Crystal & Space group & Method & Remark & Mean electron mass [m_e] \\
\hline
trigonal TiSn$_2$S$_3$Se$_3$ & No. 156 & optB88-vdW & doubtful & 0.78 \\